DFT results

We ran GGA-PBE on In4AlGa3N8 in Pm and found that its density is 6.126 g/cm³, its mean distance to the nearest neighbour is 2.012 Å, its lattice constant a is 5.886 Å, its lattice constant b is 3.377 Å, its lattice constant c is 11.01 Å and its β of the conventional cell is 90.20 °. We ran r2SCAN+D3(BJ) on Nb2W2S5TeSe2 in Pm, #6 and found that its density is 6.779 g/cm³, its mean distance to the nearest neighbour is 2.477 Å, its lattice constant a is 5.730 Å, its lattice constant b is 3.257 Å, its lattice constant c is 13.12 Å and its β of the conventional cell is 90.55 °. When Cu3AgBr4 in P-43m, #215 is calculated with GGA-PBE, the density is 5.078 g/cm³, the mean distance to the nearest neighbour is 2.519 Å, the lattice constant a is 5.869 Å, the mean distance from Ag to its 4 nearest neighbours is 2.699 Å and the mean distance from Cu to its 4 nearest neighbours is 2.493 Å. We ran GGA-PBE on MgZnSiGeO6 in R3, #146 and found that its density is 4.877 g/cm³, its mean distance to the nearest neighbour is 1.870 Å, its lattice constant a is 4.924 Å, its lattice constant c is 13.93 Å, its mean distance from Ge to its 6 nearest neighbours is 1.922 Å and its mean distance from Si to its 6 nearest neighbours is 1.829 Å. When LaY3N4 in Pm-3m, #221 is calculated with r²SCAN, the density is 6.086 g/cm³, the mean distance to the nearest neighbour is 2.506 Å, the lattice constant a is 5.013 Å, the mean distance from La to its 6 nearest neighbours is 2.506 Å and the mean distance from Y to its 6 nearest neighbours is 2.506 Å. When Ti3WCu4 in I4mm, #107 is calculated with GGA-PBE, the density is 8.447 g/cm³, the mean distance to the nearest neighbour is 2.597 Å, the lattice constant a is 4.431 Å, the lattice constant c is 11.65 Å, the mean distance from Ti to its 14 nearest neighbours is 2.859 Å and the mean distance from W to its 14 nearest neighbours is 2.854 Å. We ran r²SCAN on Sc2AsP in P4/mmm, #123 and found that its density is 4.119 g/cm³, its mean distance to the nearest neighbour is 2.702 Å, its mean distance from As to its 6 nearest neighbours is 2.702 Å and its mean distance from P to its 6 nearest neighbours is 2.702 Å. When SnPb2HgSeTe3 in Pm is calculated with GGA-PBEsol, the density is 8.023 g/cm³, the mean distance to the nearest neighbour is 2.882 Å, the lattice constant a is 7.504 Å, the lattice constant b is 4.499 Å, the lattice constant c is 7.608 Å and the β of the conventional cell is 105.6 °.